Zr5N2 (P-1), neutral O interstitial, 28-atom cell, N-rich | HSE06 (remark: doubtful: it includes the strain energy of another functional's geometry) | formation energy: -5.22 eV